With HSE, we obtain for MnPt5 [Cmmm] a lowest optical phonon at the zone centre (negative if imaginary) of 98.39 cm⁻¹.